Simulation summary

1. Pb6S2Te3Se (space group Amm2): GGA-PBEsol (remark: doubtful: the cell and its end members may not have kept one structure) alloy formation enthalpy from the I4/mmm parent compounds Pb₃SSe₂ and Pb₃STe₂ 11.80 meV atom⁻¹
2. Pb₃STeSe (space group No. 63): PET-MAD-S 1.6 (machine-learned potential) (remark: doubtful: the cell and its end members may not have kept one structure) alloy formation enthalpy from the I4/mmm parent compounds Pb₃SSe₂ and Pb₃STe₂ 14.97 meV atom⁻¹